Crystal & Space group & Case & Method & Result & experiment \\
\hline
TbGa3 & Pm-3m, cubic & - & r2SCAN & crystallographic density D_x 7.99 g/cm^3; DOS at the Fermi level 0.419 per eV per atom & - \\
CuSeO4 & P-1, triclinic & (0 0 1) face & r2SCAN+U+rVV10 & E_surf 0.29 J/m² & - \\
Bi12Se19 & R-3m, rhombohedral & (0001) face & r2SCAN+rVV10 & E_surf 0.14 J/m² & - \\
Hg2TlI & Cmcm, orthorhombic & - & HSE06 with spin-orbit coupling & HSE06 direct–fundamental gap difference including SOC 0.97 eV; SOC-induced band gap narrowing (HSE06) 0.12 eV & - \\
BaHfSb2 & R-3m & - & r2SCAN & crystallographic density D_x 7.20 g/cm^3; signed distance to the hull of all other phases (positive above) 7 meV per atom; E_coh 4.31 eV atom⁻¹; DOS at the Fermi level 0.17 per eV per atom & - \\
LiRh2O4 & P2/m, monoclinic & - & r2SCANh & calculated VBM–CBM gap 0.23 eV & - \\
Ba6AsH6I3 & R-3m, rhombohedral & - & r2SCAN & net magnetization 0.00 μB/atom & - \\
NiCu5Al4 & R-3m, rhombohedral & - & r2SCAN & net magnetization 0.00 μB/atom & - \\
MoGaAl & Fdd2, orthorhombic & (1 1 3) face & r2SCAN & E_surf 1.80 J/m² & - \\
Pb5O8 & C2/m, monoclinic & - & r2SCAN & ΔH_f -1.05 eV atom⁻¹ & - \\
Ga3Ti8N6 & P-6m2, hexagonal & - & a learned potential, on a structure that the potential relaxed and DFT didn't & volume of the MLFF-optimized structure without DFT optimization 11.56 Å3/atom; energy of formation ΔE_f from a machine-learned interatomic potential at the geometry optimized with that potential rather than DFT -1.437 eV atom⁻¹; MLIP energy above competing phases (MLIP-relaxed structure, no DFT relaxation) 8 meV per atom & - \\
LaY10AcN12 & P4mm, tetragonal & - & r2SCAN & volume per atom 15.6 Å3/atom & - \\
Bi3AsS6 & P21/m, monoclinic & - & HSE06+D3 & calculated E_g^dir 1.17 eV; calculated E_g^SOC 0.95 eV; crystallographic density D_x 6.13 g/cm^3; signed distance to the hull of all other phases (positive above) 86 meV per atom & - \\
Li6Zn3N4 & P3m1 & - & HSE06 & calculated VBM–CBM gap 1.46 eV & - \\
CaZn11 & I41/amd, tetragonal & - & r2SCAN & volume per atom 15.5 Å3/atom & - \\
MgC7 & Cmmm, orthorhombic & - & r2SCAN & net magnetization 0.00 μB/atom & - \\
NaGd2Al3Si2O12 & I41/acd, tetragonal & - & r2SCAN & ΔH_f -3.26 eV atom⁻¹ & - \\
AlSi2B4O5N4(OH) & P-1 & - & HSEsol & calculated VBM–CBM gap 5.04 eV & - \\
Ag2CdSiO4 & Pc, monoclinic & - & r2SCAN & crystallographic density D_x 6.18 g/cm^3; signed distance to the hull of all other phases (positive above) 46 meV per atom; E_coh 4.33 eV atom⁻¹ & - \\
Hf2Zr2C3Bi2 & P-3m1, trigonal & - & PBEsol & calculated VBM–CBM gap 0.00 eV & - \\
PtZn15Sn8Si8P32 & P-4, tetragonal & - & r2SCAN & crystallographic density D_x 4.20 g/cm^3; signed distance to the hull of all other phases (positive above) 40 meV per atom; E_coh 3.44 eV atom⁻¹ & - \\
AlVO4 & P3121, trigonal & H(i) & r2SCAN, against HSE06's band edges & donor level below the CBM 1.77 eV; deepest defect level measured from the nearest band edge 1.77 eV; H⁺ interstitial formation energy at the top of the valence band (chemical potential from H2 gas) -2.34 eV & - \\
rhombohedral GeSe & R3m & - & r2SCAN+rVV10 & crystallographic density D_x 5.49 g/cm^3; signed distance to the hull of all other phases (positive above) 54 meV per atom; E_coh 3.57 eV atom⁻¹ & GeSe (Pnma): cohesive energy = 642 kJ/mol (heats of formation); GeSe (orthorhombic, Pnma): density = 5.56 g/cm³ \\
AcRhSi3 & C2/m, monoclinic & (1 1 -2) face & r2SCAN & E_surf 1.10 J/m² & - \\